When a C atom (in C4H8O; bonded to 2 H and 2 C; one of 2 alike) of reacted butanal (inserted into a surface Si-Si bond) on Cl-terminated Si(100)-(2×1) (one Cl per dimer atom) (areal coverage of 0.85 per square nanometer) is calculated with r²SCAN ΔSCF on r²SCAN+rVV10 geometries (remark: other products may be lower), the C 1s core ionization energy (relative to the vacuum level of the surface with no adsorbate, calibrated using one experimental peak) is 289.74 eV.
When the 60° perfect dislocation in cubic zinc monosulfide (space group F4̄3m) (1/2⟨110⟩(111) slip system, line along ⟨110⟩, most stable core structure found, dipole array with a core–core distance of 18 Å) is calculated with DFT (r2SCAN) (remark: not checked against measurements), the most acute bond angle at the sulfur core is 81 degrees, the maximum bond angle at the S core is 136 degrees, the min. ΔV_Voronoi/V_bulk, S core is -5.6 % and the maximum Voronoi volumetric strain of an atom at the S core, relative to bulk is 15.8 %.
We ran HSE06 on r²SCAN+rVV10 geometries on wurtzite Al0.67Sc0.33N with In on 4.17% of the cation sites (stress-free, one quasi-random Al30Sc16In2N48 cell) (remark: this method missed its lab check) and found that its calculated electronic band gap (counting any defect levels) is 4.55 eV.
When orthorhombic TiNiAs (space group Pnma) (geometry optimized at the r²SCAN level, axis convention b < a < c) is calculated with r²SCAN + Boltzmann transport with a constant relaxation time (remark: this method missed its lab check on Hall coefficients for a constant mean free path; a component's sign depends on the scattering that is assumed), the ordinary low-field Hall coefficient RH for B ∥ a at 295 K (negative for electrons) is 0.652 ×10⁻¹⁰ m³/C, the ordinary Hall coefficient for B ∥ b and ωcτ ≪ 1 at 295 K (RH < 0 for electrons) is -0.133 ×10⁻¹⁰ m³/C, the weak-field ordinary Hall constant at 295 K for a c-axis field (positive if hole-like) is 3.31 ×10⁻¹⁰ m³/C and the directional mean of the ordinary Hall coefficient for ωcτ ≪ 1 at 295 K (RH < 0 for electrons) is 1.28 ×10⁻¹⁰ m³/C.
When a surface Ti atom (bonded to 5 N and H, and to C of the adsorbate; 0.1 Å below the adsorbate-free surface's top heavy atom) beside intact adsorbed GaEt3 on pristine TiN(100) (areal coverage of 0.86 per square nanometer) is calculated with PBEsol ΔSCF on r²SCAN+rVV10 geometries (remark: its lab check passed, but had no case like this), the Ti 2p3/2 CLS relative to the substrate component is 0.06 eV.
When Al substituting for N in a stack of amorphous SiO₂ sandwiched between TiN(001) electrodes, with 1.7 nm⁻² of excess O (2.0 Å from the electrode surface plane at interface 1, coordinated by 5 Ti, 8.6×10¹³ cm⁻²) is calculated with DFT (r2SCAN) (remark: one site in one model; the defect moves or rebonds away from this site; only its sign was checked against measurements), the electron barrier shift (positive for an increase in effective work function) is -0.32 eV.
When a Zn atom (bonded to 4 O; to 5 O without the defect; 1.80 Å from the defect) at an O vacancy (charge 0; the missing O was bonded to 1 In and 3 Zn; nearest metals In at 1.6 Å, Zn at 1.8 Å, Zn at 2.2 Å, Zn at 2.6 Å and In at 3.2 Å) in InGaZnO₄ (amorphous) is calculated with HSE06 on r²SCAN geometries (remark: such values missed their lab check; a learned potential made the glass), the ⁶⁷Zn NQCC (C_Q) is -12.8 MHz.
We ran scalar-relativistic r²SCAN on the isolated neutral N–Ba diatomic system (lowest state found, positive when the dipole vector (− to +) points toward Ba) and found that its dipole moment function μ(R) at R = 0.5 Å is 1.56 D, its dipole moment function μ(R) at R = 0.6 Å is 1.43 D, its dipole moment function μ(R) at R = 0.7 Å is 1.55 D, its dipole moment function μ(R) at R = 0.8 Å is 1.29 D, its dipole moment function μ(R) at R = 0.9 Å is 1.36 D and its dipole moment function μ(R) at R = 1 Å is 2.33 D.